First-principles data

At the HSEsol level, YPt2Al (R-3m) shows a mean density of states in a window of roughly ±0.2 eV centred on EF of 0.432 states/eV per atom and an avg. Fermi velocity vF of 6.664 10⁵ m/s.
According to r2SCAN, LiCu3 (Pm-3m) (+3.6% shear strain between [110] and [001]) (remark: doubtful) has a mean density of states in a window of roughly ±0.2 eV centred on EF of 0.326 states/eV per atom and an avg. Fermi velocity vF of 7.643 10⁵ m/s.
At the HISS level, Ti2Au4Ni2B (I4/mmm) shows a mean density of states in a window of roughly ±0.2 eV centred on EF of 0.361 states/eV per atom, a spin polarization near the Fermi level of 0.64 % and a max. atomic spin moment ms of 1.536 Bohr magnetons.
According to r2SCAN, LaScGe2 (Amm2) has a mean density of states in a window of roughly ±0.2 eV centred on EF of 0.697 states/eV per atom, an avg. Fermi velocity vF of 3.036 10⁵ m/s, an unscreened plasma energy averaged over polarisation directions of 2.979 eV and a ⟨ρλ⟩ (orientational average) of 20.22 10⁻¹⁶ Ω m².
At the PBEsol level, MgAgZn (I4mm) shows a mean density of states in a window of roughly ±0.2 eV centred on EF of 0.251 states/eV per atom, an avg. Fermi velocity vF of 11.51 10⁵ m/s, an isotropic shear modulus μ (Hill approximation) of 27.29 GPa, an E_VRH of 73.13 GPa, a C11 of 88.57 GPa and a C12 of 80.98 GPa.
According to HISS, Au2CrO2 (P-3m1) ((0001) biaxial strain, ε∥ = +1%, ε⊥ = 0) (remark: doubtful) has a mean density of states in a window of roughly ±0.2 eV centred on EF of 0.148 states/eV per atom.
At the HSE12s level, Hf2SnN MAX phase shows a mean density of states in a window of roughly ±0.2 eV centred on EF of 0.332 states/eV per atom.
At the r2SCAN level, CoCuAl4 (R-3m) (in the PtCuAl4 lattice) shows a mean density of states in a window of roughly ±0.2 eV centred on EF of 0.495 states/eV per atom, an unscreened plasma energy averaged over polarisation directions of 6.093 eV, an unscreened plasma energy in the basal plane of 6.459 eV, a c-axis Drude plasma frequency of 5.286 eV, a ⟨ρλ⟩ (orientational average) of 9.789 10⁻¹⁶ Ω m² and a ρλ perpendicular to the c-axis of 8.971 10⁻¹⁶ Ω m².
According to SG4, Ba4Ag (Pm-3m) has a mean density of states in a window of roughly ±0.2 eV centred on EF of 1.093 states/eV per atom.
According to PBEsol, Cu4AgAl5 (P4/mmm) has a mean density of states in a window of roughly ±0.2 eV centred on EF of 0.330 states/eV per atom.
According to r2SCAN, Pt5SiAs (P4/mmm) has a mean density of states in a window of roughly ±0.2 eV centred on EF of 0.487 states/eV per atom.
According to PBEsol, C2GeSi2 (R-3m) has a mean density of states in a window of roughly ±0.2 eV centred on EF of 0.254 states/eV per atom.
According to PBEsol, B4AlPSb4 (R3m) has a mean density of states in a window of roughly ±0.2 eV centred on EF of 0.192 states/eV per atom.
At the LDA level, MgAg2Cu (I4/mmm) (+1.2% isotropic strain within the (110) plane) shows a mean density of states in a window of roughly ±0.2 eV centred on EF of 0.288 states/eV per atom, an avg. Fermi velocity vF of 12.09 10⁵ m/s, an E(ε) − E(0) of 2.077 meV per atom and a mean in-plane stress (negative in compression) of 2.014 GPa.
At the WC level, TiCu3 (Pmmn) (-3% uniaxial strain along [010], other dimensions held) shows a mean density of states in a window of roughly ±0.2 eV centred on EF of 0.660 states/eV per atom.
According to HSE06, MgNi (R-3m) has a mean density of states in a window of roughly ±0.2 eV centred on EF of 0.492 states/eV per atom.